Computed values

r2SCAN+rVV10 gives an α-PbO₂-type TiO₂ supercell of 8 formula units with 2 Ti replaced by La and another 1 by W (lowest in energy of the arrangements tried, cell shape and volume relaxed, space group C2) (remark: not checked against measurements; the α-PbO2-type cell is partly reconstructed; the α-PbO2-type cell's phonons weren't tested) a mean bond distance around Ti of 1.930 Å, an effective coordination number (ECN) of titanium of 5.1, a mean bond distance around W of 1.906 Å, an effective coordination number (ECN) of tungsten of 5.7, a mean bond distance around La of 2.462 Å and an effective coordination number (ECN) of lanthanum of 7.6.
r2SCAN+rVV10 predicts that rutile TiO2 with 2 Nd for Ti and 1 O vacancy in 8 formula units (lowest arrangement found, stress-free, space group P1) (remark: not checked against measurements; the rutile cell is partly reconstructed) has a mean bond distance around Ti of 1.895 Å, a shortest Ti bond length of 1.732 Å, an effective coordination number (ECN) of titanium of 4.8, a maximum Ti displacement from the ideal position of 0.71 Å, a mean bond distance around Nd of 2.377 Å and a shortest Nd bond length of 2.275 Å.
r2SCAN+rVV10 predicts that an anatase cell of 8 TiO₂ units in which zinc replaces 1 of the titanium atoms and fluorine replaces 2 of the oxygen atoms (most stable of the configurations tested, unstressed P-42m structure) (remark: not checked against measurements) has a mean bond distance around Ti of 1.938 Å, a shortest Ti bond length of 1.838 Å, an effective coordination number (ECN) of titanium of 5.9, a maximum Ti displacement from the ideal position of 0.09 Å, a mean bond distance around Zn of 2.047 Å and a shortest Zn bond length of 2.006 Å.
r2SCAN+rVV10 predicts that anatase TiO2 with 1 La for Ti and 1 F for O in 16 formula units (lowest arrangement found, stress-free, space group Pm) (remark: not checked against measurements) has a mean bond distance around Ti of 1.937 Å, an effective coordination number (ECN) of titanium of 5.7, a mean bond distance around La of 2.342 Å and an effective coordination number (ECN) of lanthanum of 5.9.